Calculated properties

- tetragonal InO6Sr2Ta in I4/m, tetragonal, negative charge carriers (e⁻): HSE06 with spin–orbit coupling absolute Seebeck coefficient S(T = 600 K) at doping level N = 1e+18 cm⁻³ -608 μV K⁻¹, absolute Seebeck coefficient S(T = 600 K) at doping level N = 1e+19 cm⁻³ -411 μV K⁻¹, absolute Seebeck coefficient S(T = 600 K) at doping level N = 1e+20 cm⁻³ -224 μV K⁻¹, absolute Seebeck coefficient S(T = 600 K) at doping level N = 1e+21 cm⁻³ -99 μV K⁻¹
- monoclinic C24H14N2 in P21, monoclinic: r²SCAN+rVV10 mean net atomic charge of H from Bader analysis 0.06 e
- rhombohedral Ir2NiV in R-3m, rhombohedral: r2SCAN paramagnetic Curie temperature θp 68 K
- hexagonal MgMoN2 in P63/mmc, hexagonal: HSE06 with spin–orbit coupling S (undoped, 600 K) 66 μV K⁻¹, S (undoped, 900 K) 41 μV K⁻¹
- Pt3Sn(111) bonded to α-silicon nitride-type Si3N4(10−10): r²SCAN+rVV10 with HSE06 band edges n-type SBH 4.60 eV
- V8Rh in I4/mmm: r2SCAN modulus of elasticity in shear 52.0 GPa, E 144 GPa, ν 0.38, A^U 0.95
- tetragonal IrNi2 in I4/mmm, tetragonal: r2SCAN Ir quadrupolar coupling constant CQ (absolute value) 69.4 MHz, max. NQR freq. (Ir) 34.7 MHz
- Sr4AlNbO8 in P21/c, W on Nb's site: HSE06 acceptor level (0/1-) below Ec 0.54 eV
- Cs2Pt3Se4 in Fmmm, holes: HSE06 with spin–orbit coupling maximum power factor divided by relaxation time at room temperature 4.4 ×10¹⁰ W/(m K² s), maximum power factor divided by relaxation time at 600 K 11 ×10¹⁰ W/(m K² s), maximum power factor divided by relaxation time at 900 K 15 ×10¹⁰ W/(m K² s)
- trigonal CoCu4Ni7 in P-3m1, trigonal: r²SCAN with spin–orbit coupling MCA constant -0.24 MJ/m³, magnetocrystalline anisotropy (MCA) -0.028 meV per magnetic atom
- trigonal IrNiO6Sr in P312, trigonal, Ir-193 Mossbauer data: r2SCAN Ir quadrupole splitting 1.61 mm/s, Vzz at the Ir nucleus 10.4 ×10²¹ V/m², Ir-site field-gradient asymmetry parameter 0.06
- monoclinic Co3O8Te in C2/m, monoclinic: HSE06 calculated direct band gap 2.28 eV, calculated SOC-corrected band gap 2.12 eV
- R3m Sb2TeSe2(0001) on R-3m B(01-12): r²SCAN+rVV10 with HSE06 band edges (remark: this method missed its lab check) valence band offset (Sb2TeSe2 relative to B) 0.21 eV
- Ta6Nb5Au in Immm, 197Au Mössbauer spectrum: r2SCAN Au quadrupole splitting -0.30 mm/s, Vzz at the Au nucleus -2.54 ×10²¹ V/m², Au-site field-gradient asymmetry parameter 0.86
- hexagonal Al3IrSr2 in P63/mmc, hexagonal: r2SCAN Vzz at the Ir nucleus -12.9 ×10²¹ V/m², Ir-site field-gradient asymmetry parameter 0.00
- monoclinic Ba3Mg2Sb4 in C2/m, monoclinic, valence-band holes: HSE06 with spin–orbit coupling absolute Seebeck coefficient S(T = 300 K) at doping level N = 1e+21 cm⁻³ 10 μV K⁻¹
- rhombohedral MnP2S6 in R3, rhombohedral: r²SCAN with spin–orbit coupling Mn orbital moment for magnetization along the c axis 0.003 μB, orbital magnetic moment of manganese with spins along the a axis 0.004 μB
- I41md NbAs(001) on Fm-3m Co2FeAl(111): r²SCAN+rVV10 (remark: the work of separation and contact potential missed their lab checks) work of separation 3.07 J/m^2, contact potential 0.41 eV
- tetragonal AlO4P in I-4, tetragonal: r2SCAN (remark: signs depend on the cell's orientation) r41 Pockels coefficient -0.50 pm/V, r63 Pockels coefficient -0.41 pm/V, r13 Pockels coefficient -0.24 pm/V, r51 Pockels coefficient -0.05 pm/V
- metacinnabar (HgS), P_{S}: HSE06 (remark: further charges may be stable) double donor level (2+/1+) above Ev 0.11 eV, double donor level (2+/1+) below Ec 0.28 eV, transition level (1+/1-) above Ev 0.32 eV, transition level (1+/1-) below Ec 0.08 eV
- tetragonal Ni9Ti2Zn in P4/mmm, tetragonal: r²SCAN with spin–orbit coupling MCA constant 0.028 MJ/m³, magnetocrystalline anisotropy (MCA) 0.0048 meV per magnetic atom
- tetragonal AuBa2MgPt in P4/nmm, tetragonal, Au-197 Mossbauer data: r2SCAN Au quadrupole splitting -0.53 mm/s, Vzz at the Au nucleus -4.98 ×10²¹ V/m², Au-site field-gradient asymmetry parameter 0.00
- Ni2IrSe4 in Imma: r2SCAN Vzz at the Ir nucleus -9.35 ×10²¹ V/m², Ir-site field-gradient asymmetry parameter 0.14, Ir quadrupolar coupling constant CQ (absolute value) 184 MHz, max. NQR freq. (Ir) 92.6 MHz
- tetragonal AgCrPt6 in P4/mmm, tetragonal: r²SCAN with spin–orbit coupling Cr orbital moment for magnetization along the c axis 0.097 μB